Simulation summary

The reaction [C4H9S]* + Ru(tmm)(CO)3 → [C4H9S]Ru(tmm)(CO)2* + CO (Ru(tmm)(CO)3 = tricarbonyl(trimethylenemethane)ruthenium) at a full inhibitor layer of butanethiol (bound by BuSH → C4H9S* + ½ H2; 6.1 per nm²) on clean Cu(111) surface (lateral cell area 1.48 nm², under 10 Pa of gas) was studied in transition-state theory on optB88-vdW//r²SCAN+rVV10 (remark: not checked against measurements; from a constrained structure, not a true saddle; with estimated vibrations), where its log10 k_fwd (k_fwd in s⁻¹, adsorbed reactant) at 250 °C equals -59.8. The reaction O-H* + Hf(NMe2)4 → O-Hf(NMe2)3* + HNMe2 (Hf(NMe2)4 = tetrakis(dimethylamido)hafnium) at a full inhibitor layer of (dimethylamino)dimethyl(3,3,3-trifluoropropyl)silane (bound by SiMe2(C2H4CF3)(NMe2) + H* → SiC5H10F3* + C2H7N; 1.7 per nm²), less one molecule per cell, on amorphous HfO2 with 6.7 OH per nm² (1.19 nm² cell, gas at 10 Pa) was studied in transition-state theory on HSE06-D3(BJ)//r²SCAN+rVV10 (remark: not checked against measurements; from a constrained structure, not a true saddle; one patch of a glass that a learned potential made; the true top may be higher; with estimated vibrations), where its log10 k_fwd (k_fwd in s⁻¹, adsorbed reactant) at 250 °C equals 9.4 and its log10 of the reactive uptake coefficient at 250 °C equals -0.1. Within transition-state theory on optB88-vdW//r²SCAN+rVV10, the reaction Ru(tmm)(CO)3 → C7H5O3Ru* + H* (by C-H scission; Ru(tmm)(CO)3 = tricarbonyl(trimethylenemethane)ruthenium) at a full inhibitor layer of 1-hexene (bound by BuCHCH2 → C6H11* + ½ H2; 4.4 per nm²) on bare Ru(0001) (1.57 nm² cell, gas at 10 Pa) (remark: not checked against measurements; an unconfirmed saddle; the inhibitors move aside, over an unknown barrier; with estimated vibrations) is found to have a log10 k_fwd (k_fwd in s⁻¹, adsorbed reactant) at 250 °C of -8.6. Within transition-state theory on optB88-vdW//r²SCAN+rVV10, the reaction [C6H12BO2]* + HfCl4 → Cl* + [C6H12BO2]HfCl3* at a full inhibitor layer of pinacolborane (bound by HBpin → BC6H12O2* + ½ H2; 2.7 per nm²) on clean W(110) surface (lateral cell area 1.48 nm², under 10 Pa of gas) (remark: not checked against measurements; from a constrained structure, not a true saddle; the top may be a constrained point on the way into the layer; with estimated vibrations) is found to have a log10 k_fwd (k_fwd in s⁻¹, adsorbed reactant) at 250 °C of -11.4. Within transition-state theory on rev-vdW-DF2//r²SCAN+rVV10, the reaction O-[C3H9Si]* + Si(NCO)4 → O-Si(NCO)3* + [C3H9Si]NCO at a full inhibitor layer of (dimethylamino)trimethylsilane (bound by SiMe3(NMe2) + H* → SiC3H9* + C2H7N; 0.7 per nm²) on methylated amorphous SiO2 (a model of SiOCH), with 2.8 Si-CH3 and 1.4 OH per nm² (1.45 nm² cell, gas at 10 Pa) (remark: not checked against measurements; one patch of a glass that a learned potential made; the slab may have a lower form; with estimated vibrations) is found to have a log10 k_fwd (k_fwd in s⁻¹, adsorbed reactant) at 250 °C of -11.1. The reaction [C2H5S]* + MoCl5 → Cl* + [C2H5S]MoCl4* at a full inhibitor layer of diethyl disulfide (bound by Et2S2 → 2 C2H5S*; 2.8 per nm²) on bare TiN(100) (1.78 nm² cell, gas at 10 Pa) was studied in transition-state theory on optB88-vdW//r²SCAN+rVV10 (remark: not checked against measurements; from a constrained structure, not a true saddle; its electronic state is in doubt; the adsorbed precursor is ionized, so this holds only at about one per cell; the top may be a constrained point on the way into the layer; with estimated vibrations), where its log10 k_fwd (k_fwd in s⁻¹, adsorbed reactant) at 400 °C equals 6.5. The reaction O-H* + SiHCl3 → O-SiCl3* + H2 on amorphous Al2O3 with 7.2 OH per 100 Å² of surface (lateral cell area 1.11 nm², under 10 Pa of gas) was studied in transition-state theory on rev-vdW-DF2//r²SCAN+rVV10 (remark: this method missed its lab check on sticking probabilities; a higher saddle may lie on the way; includes a surface proton's move; one patch of a glass that a learned potential made; other bonds change too; the slab has a lower form), where its log10 k_fwd (k_fwd in s⁻¹, adsorbed reactant) at 250 °C equals 6.9. Within transition-state theory on HSE06-D3(BJ)//r²SCAN+rVV10, the reaction O-H* + Ru(EtCp)(dmpd) → O-Ru(dmpd)* + EtCpH (Ru(EtCp)(dmpd) = (2,4-dimethylpentadienyl)(ethylcyclopentadienyl)ruthenium) on β-Si3N4(0001) with 6.0 OH/nm² and 6.0 NH/nm² (lateral cell area 1.50 nm², under 10 Pa of gas) (remark: r2SCAN+rVV10 missed its lab check on sticking probabilities; the slab has a lower form) is found to have a log10 k_fwd (k_fwd in s⁻¹, adsorbed reactant) at 250 °C of -5.2.